{"compound": "tetragonal perovskite bismuth cobaltate", "method": "r2SCAN", "ρ_calc [g/cc]": 8.00, "E_compound − E_competing phases [meV atom⁻¹]": 45, "energy of cohesion [eV per atom]": 4.37}